formula; space group; case; method; remark; result
SiO2/GaN(1-100) interface; -; "Si atom (bonded to 4 O at 1.58 to 1.67 Å; 2.8 Å from the defect's centre; 1.8 Å into the amorphous SiO2 from the interface) at an N vacancy with added 2 H (charge +3; 0.3 Å into the amorphous SiO2 from the interface) in a stack"; HSE06 hybrid DFT; "one small model of the interface; atoms move off their sites; the passivant doesn't stay bonded at the defect; a lower structure may be missing"; silicon partial atomic charge (IAO scheme, ground state) 1.79 e
clean α-Al2O3(0001); -; "surface Al atom (bonded to 3 O, and to C of the adsorbate; 0.3 Å above the adsorbate-free surface's top heavy atom) beside intact adsorbed BMe3, coverage 0.73 per nm²"; r2SCAN ΔSCF on r2SCAN+rVV10 geometries; its lab check passed, but had no case like this; "Al 2p3/2 binding energy shift relative to the substrate peak 0.36 eV; initial-state component of the Al 2p3/2 binding energy shift with respect to the substrate line 0.06 eV; screening component of the substrate-referenced aluminum 2p3/2 binding-energy shift 0.30 eV"
cubic Y2O3; -; hydrogen at an interstitial site paired with substitutional germanium on the yttrium site, charge +1, spin 1/2, on the Y site with 6 O at a mean 2.28 Å, about C1 symmetry, nucleus: O with 1 Ge at 1.82 Å and 3 Y at 2.32 to 2.47 Å, 1.82 Å from the atom with the most spin; HSE06 hybrid DFT; this charge is never the stable one; local p-channel spin population (PAW-sphere projection) 0.066 electrons
a-In-Ga-O (cation ratio In:Ga = 1:1); -; "O atom (bonded to 2 In and 1 Ga; 2.62 Å from the defect) at an O vacancy holding one H (charge +1; as H on metal; the missing O was bonded to 1 In and 2 Ga; nearest metals Ga at 1.9 Å, In at 2.3 Å, Ga at 2.8 Å, In at 3.5 Å and In at 3.6 Å)"; r2SCAN meta-GGA; "such values missed their lab check; a learned potential made the glass"; "C_Q(¹⁷O) 5.25 MHz; quadrupolar asymmetry 0.24"
reaction AlH3(N(CH3)3)* → AlH3* + N(CH3)3* on Al/Co-terminated CoAl(110) precovered with 17.6 Co per nm²; -; 0.91 nm² cell; harmonic transition-state theory on r2SCAN+rVV10//rev-vdW-DF2; "the same calculation in rev-vdW-DF2 missed its lab check on clean surfaces' barriers; the energy of spin polarization is rev-vdW-DF2's; an adsorbed state may be short-lived; it may split as it lands; the barrier may be far too high, as the path may not begin at the reactant's lowest pose; the path may rise further; only an estimate, as no saddle converged; the slab's lower magnetic state isn't used; may be too fast, as any rise to the separated fragments isn't counted; further bonds break past the saddle"; "log₁₀ of the forward rate constant k_f (s⁻¹) at 200 °C -24.9; log₁₀ of the forward rate constant k_f (s⁻¹) at 300 °C -18.4; log₁₀ of the forward rate constant k_f (s⁻¹) at 400 °C -13.8"
Zr(NEtMe)4 adsorbed on GaN(0001), with OH on three in four of the top Ga atoms and H2O on the rest; -; coverage 0.95 per nm², intact; r2SCAN+rVV10; "the slab has an unscreened polarization field; the surface is metastable, as it has a lower form; at best metastable, as a reacted form is lower in r2SCAN+rVV10"; "deformation energy of the substrate 0.55 eV; adsorbate preparation energy 1.15 eV; adsorbate-slab interaction energy, excluding deformation energies -2.71 eV; E_ads,nl (nonlocal dispersion part of the adsorption energy) -1.07 eV"
Pca2_1 Hf0.5Zr0.5O2 (101) slab in vacuum (8 cation layers); -; polar axis c, Hf and Zr in alternate planes, bare; r2SCAN+rVV10; "not checked against measurements; includes the effect of the field from its faces' net charge; it may have no barrier to the lower form; only metastable"; energy relative to the most stable structure found for this film 60 meV per cation
monoclinic ZrO2; -; substitutional strontium on the zirconium site paired with substitutional nitrogen on the oxygen site, in its lowest form at each charge; HSE06 hybrid DFT; "the supercell may bias an open shell's anisotropy; not checked against measurements"; "ΔE_f (q = +2, E_F = E_VBM) at a hydrostatic volume change ΔV/V_0 = -1.5% 291 meV; ΔE_f (q = +2, E_F = E_VBM) at a hydrostatic volume change ΔV/V_0 = +1.5% -307 meV; change in defect formation energy at -2% biaxial strain in the (001) plane for charge state +2, with the Fermi level at the VBM 169 meV; change in defect formation energy at +2% biaxial strain in the (001) plane for charge state +2, with the Fermi level at the VBM -364 meV; ΔE^f (q = +2, E_F = E_v, σ ∥ [100], ε = -1%) 61 meV; ΔE^f (q = +2, E_F = E_v, σ ∥ [100], ε = +1%) -72 meV"
isolated Sn adatom on Mo(100); -; -; RPBE; the same calculation in r2SCAN+rVV10 missed its lab check on barriers; "adatom migration barrier for hopping in the most favourable direction 1.201 eV; activation barrier for atomic exchange between the adatom and the surface layer 1.425 eV"
amorphous multicomponent oxide with In, Ga and Zn cations in a mole ratio of 1:4:1; -; O atom (neighbours Zn at 1.95 Å (which has 5 O), Zn at 1.97 Å (4 O), Zn at 2.09 Å (4 O), In at 2.12 Å (5 O)), defect-free, quenched sample 4, 1 eV broadening, energy scale calibrated to ZnO's measured peak; r2SCAN with half a core hole; "not checked against measurements; a learned potential made the glass"; "σ_peak (O K-edge absorption, 1st of 3 peaks) 1.03 Mb; oxygen K-edge photoabsorption cross section at peak 2 of 3 0.99 Mb; photoabsorption cross-section σ at the 3rd of 3 O K-edge peaks 0.65 Mb"
N1 Ti1; Fm-3m, no. 225; ordered alloy with W substituting for 1 of 8 Ti atoms, neutral Ti7WN8 cell of symmetry Fm-3m, in tension along [100], other stresses relaxed; r2SCAN meta-GGA; -; "relative change in volume ΔV/V_0 under 13.6% tensile strain 9.2 %; relative change in volume ΔV/V_0 under 15% tensile strain 10.1 %; relative change in volume ΔV/V_0 under 17.5% tensile strain 11.8 %"
α-quartz SiO2; P3221; vacancy of O next to a vacancy of O, net spin 1 μB at charge +1 and 0 μB at charge 0, in a metastable form at charge 0; HISS; "one charge is never the lowest (negative U); such values missed their lab check"; "E_em^vert (e⁻ capture, initial q = +1) 1.54 eV; optical ionization energy (vertical) for electron detrapping from charge 0 4.26 eV; vertical photoluminescence energy for hole capture at charge 0 4.71 eV; vertical absorption energy for exciting a valence band electron to the defect at charge +1 7.44 eV"
aqueous cleavage of the Si-Si bond of SiH3-SiH3 (a cluster model of silicon) by F⁻; -; 1 further explicit water, etchant at 1 mol/L, associative path; r2SCAN-D4/SMD//B3LYP-D4; "this method missed its lab check; with so few waters the separated reactants lie too high, so the etchant seems too reactive"; "ΔG of the reactant complex vs. separated reactants (25 °C) 19.5 kJ/mol; ΔG of the first intermediate (adduct) vs. separated reactants at 25 °C 13.6 kJ/mol; ΔG of the second intermediate vs. separated reactants (bond broken, new group bound to the center, 25 °C) 45.2 kJ/mol; Gibbs energy at 25 °C of the third reaction intermediate (bond broken, new group bonded to the center) minus that of the separated reactants 40.5 kJ/mol; relative Gibbs energy of TS4 (hydrogen transfer, 25 °C, separated reactants taken as zero) 36.7 kJ/mol; Gibbs free energy of the product complex relative to the separated reactants at 25 °C -60.5 kJ/mol"
cubic Al1 Sc1; Pm-3m, no. 221; free-standing [100] nanowire (d = 1.08 nm), 16 atoms per repeat, as Al8Sc8; PBEsol on rescaled r2SCAN geometries; not checked against measurements; "E − E_bulk per atom at 0 K 0.720 eV/atom; excess energy per unit nominal surface area at 0 K 1.64 J/m2"
B3 AlAs; -; substitutional iron on the aluminum site, in its lowest form at each charge; HSE06 hybrid DFT; not checked against measurements; "Ω_rel at q = 0 0.0 Å^3; strain derivative of the formation energy in charge state 0 under tensile biaxial strain in the (001) plane 0 meV/%; slope of defect formation energy vs. axial tensile strain, uniaxial stress in the [110] direction, q = 0 0 meV/%"
NbC; Fm-3m; Ir migration by the vacancy mechanism, on C's site, paired with a vacancy of C; PBEsol on r2SCAN geometries; "not checked against measurements; the ideal crystal is unstable in this method; activation energies built on it missed their lab check"; "3D migration barrier 2.67 eV; highest transition-state energy among the impurity hops, referenced to the ground-state impurity–vacancy complex 1.84 eV"